* Sr2ZrSnSi2O10 (P-1, no. 2): r2SCAN, of the electrons alone, at long wavelengths refractive index 1.820, birefringence 0.057